Simulation summary

| formula | space group | system | functional | result |
|---|---|---|---|---|
| monoclinic La7Cu16ScO32(100) slab | C2 | - | r²SCAN | ionization energy 4.60 eV |
| tetragonal Ti3Ga4 | I4/mmm | - | r²SCAN | formation energy -0.46 eV/atom |
| orthorhombic HfTaN3 | Pnma | - | r²SCAN | shear modulus 129 GPa; Young's modulus 335 GPa |
| Ni4GeSi3 | P21/m | interstitial O | r²SCAN | binding energy of one added O atom 0.37 eV; volume that one added O atom takes up 12.8 Å³; change of the cell's net moment with one O atom added 0.00 μB |
| monoclinic Sn2Te5 | C2/m | - | G0W0 from r2SCAN | calculated band gap by G0W0 0.47 eV |
| monoclinic Ti15WSi16 | Cm | dilute W dopant | r²SCAN | heat of solution of the dopant -0.01 eV; heat of solution of the dopant at saturation 0.56 eV; change of volume by one atom of the dopant -2.8 Å³; binding energy of the dopant with a vacancy 0.32 eV |
| SrCa2P2 | P-3m1 | - | HSE06 | calculated least direct gap 2.73 eV; calculated band gap with spin-orbit coupling 2.32 eV |
| cubic TiW3(210) slab | Fm-3m | - | r²SCAN | surface energy 3.37 J/m2 |
| orthorhombic MgGa2GeN4 | Pmn21 | - | r2SCAN+rVV10 | formation energy -0.75 eV/atom |
| orthorhombic HfNb2C2(001) slab | Immm | - | r²SCAN | surface energy 2.91 J/m2 |
| orthorhombic AgSbSe | Pnma | - | the study of doping limits (r2SCAN+rVV10, against HSE06's band edges) | n-type doping limit below the conduction-band bottom 0.278 eV; p-type doping limit above the valence-band top -0.55 eV |
| monoclinic Ta2Nb5Mo4(112) slab | C2/m | - | the study of adsorption in HSE06 (starting from r2SCAN's structures) | adsorption energy of H by HSE06 -1.11 eV; adsorption energy of Cl by HSE06 -2.49 eV; adsorption energy of H less that of Cl by HSE06 1.38 eV |